Crystal  Space group  Method  Result
tetragonal PaF₅  I4/m  r2SCAN+rVV10  atomic volume 15.0 Å^3/atom
tetragonal Th₂RuPt₃Si₄  P4̄m2  r2SCAN meta-GGA  Th 6d PDOS per atom integrated over occupied states 2.9; occupied Th 6d band center relative to the Fermi level -3.05 eV; Th 5f PDOS per atom integrated over occupied states 0.6; occupied Th 5f band center relative to the Fermi level -2.19 eV; Ru 4d PDOS per atom integrated over occupied states 7.4; occupied Ru 4d band center relative to the Fermi level -2.69 eV